Computed values

Bi2Te (P-3m1) by r²SCAN+D4 => formation energy per atom -0.2 eV per atom
In5Se8 (No. 216) by r²SCAN+rVV10, for the best-conducting or the mean polarisation (remark: above a zero of ε1 at 0.83 eV that is too damped to count) => lowest plasmon resonance energy (max-conductivity or avg. polarization) 15.97 eV